DFT results

[r2SCAN] Zr4BN (Imma, No. 74), (211) slab: surface energy = 2.02 J/m2
[LDA] Zr3SiO8 (I-42m), (100) surface: surface energy = 1.69 J/m2
[r2SCAN] InNdSrO4 (I4mm, No. 107), (211) slab (remark: perhaps lowered by a distortion): surface energy = 0.93 J/m2
[r2SCAN] NaAg3HfTe4 (P-43m), (110) surface: surface energy = 0.36 J/m2